Within PBE, BiFe2AlO6 (R3, No. 146) is found to have a hole mass (harmonic mean over directions) of 1.499 m_e and a largest spin moment on one atom of 3.710 μB.

Within RPBE, NbCo6Ge6 (P6/mmm) (on the lattice of NbRh6Ge6) is found to have a density of states within about 0.4 eV of the Fermi level of 0.983 states/eV per atom.

Within MACE-MPA-0 (machine-learned potential), In3P2As (I-4m2, No. 119) is found to have an elastic constant C44 of 35.62 GPa, a Poisson's ratio (Hill average) of 0.320, a Vickers hardness (empirical estimate) of 3.948 GPa, a longitudinal speed of sound in a polycrystal of 4.524 km/s, a transverse speed of sound in a polycrystal of 2.328 km/s and an elastic Debye temperature of 256.8 K.

A two-dimensional structure of HfSSe was studied in PBE (remark: without LO-TO splitting), where its highest zone-center phonon frequency equals 302 cm-1.